Calculated properties

1. Ag$_{2}$Mg$_{3}$Y$_{3}$ (No. 189): r2SCAN meta-GGA electrons per atom (filled shells, Y 4d) 2.4, band centre from the Fermi level (filled shells, Y 4d) -1.52 eV, electrons per atom (filled shells, Ag 4d) 9.7, band centre from the Fermi level (filled shells, Ag 4d) -5.52 eV
2. AgMg$_{11}$Y (No. 12): r2SCAN meta-GGA reflectance (450 nm) 78 %, reflectance (550 nm) 76 %, reflectance (633 nm) 74 %, reflectance (650 nm) 73 %
3. TlRb$_{3}$Cl$_{6}$ (No. 14): r2SCAN+rVV10 distance to the next valence band 0.00 eV
4. Zn$_{2}$Ru$_{2}$P (No. 127): r2SCAN meta-GGA reflectance (450 nm) 49 %, reflectance (550 nm) 44 %, reflectance (633 nm) 51 %, reflectance (650 nm) 53 %